Computed values

α-cristobalite SiO2(101) with 4.9 single silanols per nm², etch step (*O)2SiF2 + H2S(g) → (*O)SiF2(SH) + *OH (H2S breaking the Si-O back bond; once the site has reacted with 1 HF), 1.63 nm² cell
functional: transition-state theory on r2SCAN+rVV10
remark: this method missed its lab check on barriers; a higher saddle may lie on the way
log10 of the rate of passage through the TS in s⁻¹ per free site from the gas-phase reactant at 1 Torr and 25 °C: -19.6
log10 of the rate of passage through the TS in s⁻¹ per free site from the gas-phase reactant at 1 Torr and 250 °C: -10.5
log10 of the rate of passage through the TS in s⁻¹ per free site from the gas-phase reactant at 1 Torr and 600 °C: -5.5
log10 of the rate constant in s⁻¹ for reaction from the adsorbed state at 25 °C: -16.9
log10 of the rate constant in s⁻¹ for reaction from the adsorbed state at 250 °C: -4.8
log10 of the rate constant in s⁻¹ for reaction from the adsorbed state at 600 °C: 1.7

V_O defect in amorphous InGaZnO₄ generated with a cooling rate of 270 K/ps, N = 168 atoms, sample 4, E_F − E_CBM = 0, with respect to ½O₂
functional: DD-PBE0
remark: a learned potential made the glass; not checked against measurements; corrected for the glass's own relaxation
ΔE_f(min) + ΔE_m(long-range) for charge state +2: 4.44 eV

unsupported 5-cation-layer HfO₂ (111) slab cleaved from the cubic Fm-3m phase, at -1.5% biaxial strain, bare, held to its symmetry
functional: r2SCAN+rVV10
remark: not checked against measurements; keeps its phase only while its symmetry is held
mean Bader charge of the cations in cation layer 1, counted inward from the surface and averaged over the two faces: 2.68 e
mean Bader charge of the cations in cation layer 2, counted inward from the surface and averaged over the two faces: 2.70 e
mean Bader charge of the cations in cation layer 3, counted inward from the surface and averaged over the two faces: 2.70 e

c-Si, Co_Si defect, +1 charge state, excluding phonon scattering by free carriers
functional: r2SCAN + T-matrix and Boltzmann transport
remark: this method missed its lab check on dopants that give free carriers
defect concentration at which κ_latt(300 K) is 10% below its defect-free value: 7.6e+18 cm⁻³
defect concentration at which κ_latt(300 K) is 50% below its defect-free value: 1.4e+20 cm⁻³

reaction Ru(C6H6)(chd)* → Ru(cyclo[CCHCHCHCHCH])(chd)* + H* on Ru(0001) precovered with 3.8 CO per nm², 1.59 nm² cell, chd: 1,3-cyclohexadiene
functional: r2SCAN+rVV10//rev-vdW-DF2
remark: the same calculation in rev-vdW-DF2 missed its lab check on clean surfaces' barriers
energy barrier for the surface reaction from the adsorbed initial state: 1.02 eV
reverse activation energy relative to the separately adsorbed products: 3.40 eV

surface dissociation of SiO* to O* + Si* on Mo(110) precovered by silicon (16.9 atoms nm⁻²), slab cell with a surface area of 1.12 nm²
functional: r2SCAN+rVV10//rev-vdW-DF2
remark: the same calculation in rev-vdW-DF2 missed its lab check on clean surfaces' barriers; the barrier may be too high, as the path starts above the reactants' lowest state
energy barrier for the surface reaction from the adsorbed initial state: 0.70 eV
E_TS − E(gas-phase reactant): -1.53 eV
transition-state energy relative to that on the clean surface, both referenced to the gas phase: 2.15 eV

gaseous di-sec-butylamine (HNsBu2), C atom (bonded to 3 H and C; the 2nd highest in binding energy of 3 such), in the isolated-molecule limit
functional: RPBE ΔSCF on r2SCAN+rVV10 geometries
vacuum-referenced C 1s core-level binding energy calibrated against one experimental peak: 290.07 eV
C 1s binding energy shift relative to C bonded to 4 H in gas-phase CH₄: -0.77 eV